DFT results

- rearranged form of fluorinated monoclinic HfO2(-111), with F, then modified (O replaced by 2 F: 4.6 per nm²), recoil ejection of HfF4 from the surface, outward-normal kick to the whole HfF4 group incl. shared ligands, 2 Hf-F and 2 F-Hf bonds to the surface, Hf 1.26 Å below the highest atom, 1.31 nm² cell, 0 K, single trajectory at 4.253 eV recoil: r²SCAN molecular dynamics (remark: may be off, as the trajectory didn't conserve energy well) change in HfF4 height from 0 to 467.03 fs 3.51 Å, change in HfF4 height from 0 to 578.03 fs 4.01 Å, change in HfF4 height from 0 to 695.02 fs 4.51 Å